DFT results

[hybrid DFT (HSE06)] Ge-I, Ni on a lattice site (NiGe), in its lowest form at each charge (remark: the spin is unsure; a charge isn't stable at this strain): change in formation energy at -2% biaxial strain in the (001) plane in the most favourable orientation (charge 0) = -196 meV, change in formation energy at +2% biaxial strain in the (001) plane in the most favourable orientation (charge 0) = -58 meV